Simulation summary

According to LDA, zinc blende BeTe ((111) biaxial strain, ε_∥ = +1.6%, ε_⊥ = 0) has a directionally averaged hole effective mass (harmonic mean) of 0.293 mₑ.
At the r2SCAN+D3(BJ) level, trigonal Mo2S2SeTe (space group No. 156) shows a directionally averaged hole effective mass (harmonic mean) of 0.990 mₑ.
According to r2SCAN+D3(BJ), monoclinic benzene (C6H6) (under an applied pressure of 1 GPa) (remark: doubtful) has a directionally averaged hole effective mass (harmonic mean) of 2.161 mₑ.
According to r2SCAN, Cd3Mg3S2Se4 (space group P3m1) (-3% uniaxial strain along [11-20], other dimensions held) has a directionally averaged hole effective mass (harmonic mean) of 0.517 mₑ, a strain energy E_s of 6.294 meV per atom and a uniaxial normal stress (compression negative) of -2.424 GPa.
At the PBEsol+D3 level, chalcopyrite CuGaS2 (space group No. 122) shows a directionally averaged hole effective mass (harmonic mean) of 0.360 mₑ. In experiments on CuGaS2 (I-42d), the hole mass is 0.69 m_e (chalcopyrite).
According to HSE06+D3(BJ), triclinic C3H6N8 (space group No. 2) (under an applied pressure of 1 GPa) (remark: doubtful) has a directionally averaged hole effective mass (harmonic mean) of 2.936 mₑ.
According to LMBJ, β-tridymite SiO2 (under +2.4% shear between [1-100] and [0001]) (remark: doubtful) has a directionally averaged hole effective mass (harmonic mean) of 1.921 mₑ.
According to PBEsol, defect chalcopyrite CdAl2Se4 ((001) biaxial strain, ε_∥ = +1.6%, ε_⊥ = 0) (remark: doubtful) has a directionally averaged hole effective mass (harmonic mean) of 0.996 mₑ.